Computed values

With r2SCAN+U, we obtain for Bi12MnO20 in C2 a bulk modulus B0 of 56 GPa. Calculations on Tl3B3S10 in P-1 with r2SCAN yield a shortest B–S distance of 1.91 Å and a shortest Tl–S distance of 3.14 Å.